Computed values

ordered In0.6Ga0.4P [No. 119], (100) surface, film thickness 6.0 Å by DFT-LDA => theoretical band-gap energy 0.37 eV